Task: estimate the PET-OMAD-S (machine-learned potential) result for KAlS2 (P-4m2).
Answer: atomic volume 25.6 Å3/atom

Q: What does r²SCAN give for ZrZn$_2$Ga (I4/mmm, #139)?
A: The crystal density is 7.168 g/cm^3, the avg. NN distance r$_{NN}$ is 2.812 angstrom, the unit-cell parameter a is 3.977 angstrom, the c-axis lattice parameter is 8.547 angstrom and the avg. NN distance at the Zn site (12 neighbors) is 2.883 angstrom.

Q: What does PBEsol+DMFT give for NiAuTe (F-43m)?
A: The highest long-lived on-site d-electron moment in the paramagnetic (PM) phase is 0.111 μ_B, the max. instantaneous d moment is 0.974 μ_B and the m*/m$_{band}$ is 1.368.

Q: What does PET-OMAD-S+D3(BJ) (machine-learned potential) give for KTlTe2 (I4/mcm)?
A: The stiffness matrix element C44 is 15.72 GPa, the Poisson's ratio (Hill) is 0.248, the longitudinal wave velocity of the polycrystalline aggregate is 2.550 km/s, the transverse sound velocity v$_t$ of the polycrystalline aggregate is 1.477 km/s and the elastic Debye temperature θ$_D$ is 155.7 K.